Computed values

With DFT (PBEsol), we obtain for monoclinic P21/c Hf0.5Zr0.5O2 (on a (101) polar-phase template at +2% epitaxial strain, in its own energetically favored orientation, one Hf16Zr16O64 quasirandom configuration) (remark: not checked against measurements) a calculated band gap of 4.08 eV.
With r2SCAN meta-GGA, we obtain for an O atom (bonded to 1 In, 1 Ga and 1 Zn; 3.12 Å from the defect) at an O vacancy (charge 0; the missing O was bonded to 2 In, 1 Ga and 1 Zn; nearest metals Ga at 1.6 Å, Zn at 1.7 Å, In at 2.5 Å, In at 3.2 Å and Ga at 3.8 Å) in amorphous InGaZnO4 of low density (5.24 g/cm³) (remark: such values missed their lab check; a learned potential made the glass) a quadrupole coupling C_Q of ¹⁷O of 5.12 MHz and a field-gradient asymmetry η of 0.60.